Simulation summary

cubic PdIn2 in Fm-3m, cubic by DFT (r2SCAN) -> width of the spectral range with hyperbolic behavior 0.00 eV, C* 16, CIE L* 81, colour coordinate a* 14, color coordinate b* -7, lowest plasma energy ħω_p over all polarisations 8.20 eV
cubic SnTe (tin(II) telluride) in Pm-3m, cubic by r2SCAN+rVV10 -> width of the spectral range with hyperbolic behavior 0.00 eV, C* 12, CIE L* 79, colour coordinate a* -3, color coordinate b* -12, lowest plasma energy ħω_p over all polarisations 6.77 eV
orthorhombic Cs2AuSn2 in Cmcm, orthorhombic by DFT (r2SCAN) -> width of the spectral range with hyperbolic behavior 0.74 eV, C* 4, CIE L* 74, colour coordinate a* 0.00, color coordinate b* -4, lowest plasma energy ħω_p over all polarisations 0.36 eV
tetragonal LiMgPd in P4/nmm, tetragonal by DFT (r2SCAN) -> width of the spectral range with hyperbolic behavior 0.00 eV, C* 12, CIE L* 89, colour coordinate a* -2, color coordinate b* 11, lowest plasma energy ħω_p over all polarisations 5.68 eV
cubic Pd3In in Pm-3m, cubic by DFT (r2SCAN) -> width of the spectral range with hyperbolic behavior 0.00 eV, C* 7, CIE L* 85, colour coordinate a* -1, color coordinate b* 7, lowest plasma energy ħω_p over all polarisations 5.42 eV
tetragonal BaCu2Sb2 in I4/mmm, tetragonal by DFT (r2SCAN) -> width of the spectral range with hyperbolic behavior 0.00 eV, C* 7, CIE L* 76, colour coordinate a* -1, color coordinate b* 7, lowest plasma energy ħω_p over all polarisations 2.74 eV
rhombohedral Sr2Mg3Hg in R-3m, rhombohedral by DFT (r2SCAN) -> width of the spectral range with hyperbolic behavior 0.00 eV, C* 16, CIE L* 89, colour coordinate a* -2, color coordinate b* 15, lowest plasma energy ħω_p over all polarisations 4.58 eV
orthorhombic CsCdIn2 in Cmcm, orthorhombic by r2SCAN+rVV10 -> width of the spectral range with hyperbolic behavior 2.17 eV, C* 4, CIE L* 79, colour coordinate a* -2, color coordinate b* -4, lowest plasma energy ħω_p over all polarisations 0.93 eV